Task: estimate the r2SCAN result for Hg₂ZnTeS₂ in Imm2.
Answer: Voigt–Reuss–Hill shear modulus 18.59 GPa, isotropic Young's modulus in the Voigt–Reuss–Hill (VRH) scheme 50.16 GPa, maximum phonon frequency at Γ (simulation cell) 294.5 cm⁻¹, ΔH_mix relative to Hg₂ZnTe₃ (Imm2) and Hg₂ZnS₃ (Imm2) 23.58 meV atom⁻¹, Hill-averaged Poisson ratio 0.349 and longitudinal wave velocity of the polycrystalline aggregate 3.424 km/s